orthorhombic BiSbSe$_{3}$ [Pmn2$_{1}$] was studied in r2SCAN+D3(BJ), where its mean electron mass equals 0.34 electron masses.
Within DFT (PBEsol), La2BiS [R-3m] is found to have a density of states within about 0.4 eV of the Fermi level of 0.472 states/eV per atom.
Within DFT (r2SCAN), a neutral oxygen vacancy (V$_{O}$) (3-fold site) in rhombohedral Al$_{3}$PO$_{7}$ [R3m] (vs. pure elements, 33 atoms/cell) (remark: doubtful) is found to have a defect formation energy of 7.55 eV.
Ni substituting for Co in MgLaCoAl2 [P4/mmm] (1 in 8) was studied in DFT (r2SCAN), where its substitution energy equals -0.23 eV.
Within DFT (PBEsol), a (110)-oriented MnP-type VS surface (4.1 Å thin film) is found to have a work function of 4.35 eV.
Within DFT (r2SCAN), the (100) surface of EuAu2Ge2 [I4/mmm] (8.8 Å film) (remark: doubtful) is found to have a density of states within about 0.2 eV of the Fermi level of 0.839 states/eV per atom.
Within DFT (r2SCAN), Mg3LaY2Zn6In3 [C2] is found to have a volume of 21.4 Å³ per atom.
Within DFT (r2SCAN), a neutral arsenic vacancy (V$_{As}$) (next to 4 In) in tetragonal Ga$_{2}$In$_{4}$P$_{3}$As$_{3}$ [P$\bar{4}$m2] (24-site supercell) is found to have a mean outward shift of the defect site's first shell of neighbours of -0.218 Å and a largest shift of a host atom of 0.229 Å.